{"compound": "PtRhCa2P2", "space_group": "Pmc21, orthorhombic", "method": "DFT-r2SCAN", "real part of the dielectric function at 633 nm": 6.0, "imaginary permittivity ε″ at 633 nm": 14}
{"compound": "GaSrBa", "space_group": "I4mm, tetragonal", "method": "r²SCAN+rVV10", "Ba 5d partial density of states at the Fermi level per eV per Ba atom": 0.61, "Sr 4d partial density of states at the Fermi level per eV per Sr atom": 0.40, "Ga 4s partial density of states at the Fermi level per eV per Ga atom": 0.043, "Ga 4p partial density of states at the Fermi level per eV per Ga atom": 0.63}
{"compound": "CsLuGeSe3", "space_group": "P21/m", "method": "r²SCAN+rVV10", "atomic volume [Å³ per atom]": 31}
{"compound": "KHgI3", "space_group": "Pna21", "method": "DFT-HSE06", "calculated lowest direct bandgap [eV]": 2.88, "bandgap calculated with spin–orbit coupling (SOC) [eV]": 2.60, "calculated spin-orbit-corrected direct band-gap energy [eV]": 2.60}
{"compound": "NaGe", "space_group": "P21/c", "method": "DFT-r2SCAN", "average Bader volume per Na atom [Å3]": 11.1, "average Bader volume per Ge atom [Å3]": 39.1}
{"compound": "HgK2O2", "space_group": "I4/mmm, tetragonal", "method": "DFT-r2SCAN", "bulk elastic modulus [GPa]": 34}
{"compound": "VNb2Si2", "space_group": "P4/mbm, tetragonal", "method": "DFT-r2SCAN", "G [GPa]": 131, "Young's modulus (Y) [GPa]": 321, "Poisson's ratio ν": 0.22, "density [g/cm^3]": 6.47, "K [GPa]": 194, "universal anisotropy": 0.20}
{"compound": "Sn2AsTe", "space_group": "P-3m1, trigonal", "method": "r²SCAN+rVV10", "minimum Sn–As interatomic distance [Å]": 2.82, "minimum Sn–Te interatomic distance [Å]": 3.07}
{"compound": "IrRh5Zr6", "space_group": "Immm, orthorhombic", "method": "DFT-r2SCAN", "average partial charge on zirconium by Bader partitioning [e]": 1.60, "average partial charge on rhodium by Bader partitioning [e]": -1.50, "average partial charge on iridium by Bader partitioning [e]": -2.07}
{"compound": "MnSeI", "space_group": "Pmmn", "method": "r²SCAN+rVV10", "net spin moment [Bohr magnetons per atom]": 1.3}
{"compound": "TaCaGe3", "space_group": "P63/mmc, hexagonal", "method": "DFT-r2SCAN", "imaginary part of the interband dielectric function at 3 eV": 17, "imaginary part of the interband dielectric function at 5 eV": 7.6}
{"compound": "Ni3Co", "space_group": "Pmmn, orthorhombic", "method": "DFT-r2SCAN", "elastic stiffness C11 [GPa]": 405, "elastic stiffness C12 [GPa]": 124, "elastic stiffness C13 [GPa]": 134, "elastic stiffness C22 [GPa]": 377, "elastic stiffness C23 [GPa]": 176, "elastic stiffness C33 [GPa]": 353}
{"compound": "PdScBa", "space_group": "P4/nmm, tetragonal", "method": "DFT-r2SCAN", "G [GPa]": 6.1, "Young's modulus (Y) [GPa]": 16.2, "Poisson's ratio ν": 0.33, "density [g/cm^3]": 4.84, "K [GPa]": 11.2, "universal anisotropy": 2.5}
{"compound": "ReThBr", "space_group": "P-3m1, trigonal", "method": "r²SCAN+rVV10", "reflectance dip wavelength [nm]": 450, "dip reflectance [%]": 31}
{"compound": "Nb2VPt", "space_group": "P42/mmc", "method": "DFT-r2SCAN", "product of resistivity and electron mean free path along the least favourable axis [×10⁻¹⁶ Ω m²]": 19.1}
{"compound": "EuBi3O4Br4", "space_group": "P4mm", "method": "r²SCAN+rVV10", "atomic volume [Å³ per atom]": 21}
{"compound": "Sr3Pr2UP6", "space_group": "C2/m", "method": "r²SCAN+rVV10", "hole eff. mass (3° from bc-plane normal) [mₑ]": 0.78, "hole effective mass along b [mₑ]": 1.5, "hole effective mass at 3° from the c axis [mₑ]": 1.9}
{"compound": "GaNi2O4", "space_group": "Fd-3m, cubic", "method": "r²SCAN+U", "g(E_F) [per eV per atom]": 0.39}
{"compound": "MoTbO4Br", "space_group": "P-1, triclinic", "method": "r²SCAN shifted to the HSE06 gap", "refractive index for 589 nm light polarised at an angle of 5° to the b-axis": 1.99, "refractive index at 589 nm for light polarized at 13° to a": 2.11, "n (λ = 589 nm, E nearly ⊥ ab)": 2.14}
{"compound": "Sn4In6Sr", "space_group": "P-6m2, hexagonal", "system": "119Sn Mössbauer spectrum", "method": "DFT-r2SCAN", "⟨δ⟩ relative to CaSnO3 or SnO2 [mm/s]": 2.41}
{"compound": "Rb3Pr2AcTe6", "space_group": "C2/m", "method": "DFT-HSE06", "remark": "4f levels left out", "calculated lowest direct bandgap [eV]": 2.56, "bandgap calculated with spin–orbit coupling (SOC) [eV]": 1.84, "calculated spin-orbit-corrected direct band-gap energy [eV]": 2.43}
{"compound": "AlPd2Ca", "space_group": "R-3m, rhombohedral", "method": "DFT-r2SCAN", "Pd 4d electron count per atom (filled states)": 9.5, "occupied Pd 4d band center relative to the Fermi level [eV]": -3.26, "Al 3p electron count per atom (filled states)": 2.3, "occupied Al 3p band center relative to the Fermi level [eV]": -2.92}
{"compound": "Rb2CuZnF6", "space_group": "Pmmm", "method": "r²SCAN+U", "F 2p electron count per atom (filled states)": 5.8, "occupied F 2p band center relative to the valence band maximum [eV]": -2.84}
{"compound": "HfVPd6", "space_group": "P63/mmc", "method": "DFT-r2SCAN", "V spin moment magnitude (with SOC) [μB]": 1.78}